formula & symmetry & theory & remark & heat of formation [eV/atom] \\
\hline
CuSiAsS & No. 160 & TPSS & doubtful: it includes the strain energy of another functional's geometry & -0.22 \\
BeCu2SiS4 & No. 121 & HSE06 & doubtful: it includes the strain energy of another functional's geometry & -0.70 \\
Zr3S4Te2 & No. 156 & optB88-vdW & doubtful: it includes the strain energy of another functional's geometry & -1.48 \\
InSiCN & P3m1 & PBEsol+D3(BJ) & doubtful: it includes the strain energy of another functional's geometry & -0.17 \\
HfTi3CN & No. 38 & PBEsol & - & -1.06 \\
MgPtCuGa & No. 216 & RPA@r2SCAN & - & -0.50 \\
ordered HgS0.5Se0.5 & No. 122 & PBEsol & - & -0.20 \\
Cu2Rh3Al5 & No. 123 & r2SCAN & - & -0.80 \\